First-principles data

Compound, Symmetry, Method, Result
CaNb10O18, Pc, r2SCAN meta-GGA, effective hole mass 6° away from the [101] direction 1.5 m_0; effective hole mass 11° away from the [10−1] direction 3.6 m_0; hole effective mass along the b axis 3.9 m_0
Pb2TiO4, "Pnma, no. 62", r2SCAN meta-GGA, hole effective mass along the b axis 1.4 m_0; effective hole mass along the crystallographic c axis 1.6 m_0; effective hole mass parallel to a 2.8 m_0
PbClF (lead fluorochloride), "Pnma, no. 62", r2SCAN meta-GGA, effective hole mass parallel to a 0.83 m_0; hole effective mass along the b axis 1.5 m_0; effective hole mass along the crystallographic c axis 2.1 m_0
Ca3Sn2S7, "Pbam, no. 55", r2SCAN meta-GGA, effective hole mass parallel to a 0.38 m_0; effective hole mass along the crystallographic c axis 5.1 m_0; hole effective mass along the b axis 12 m_0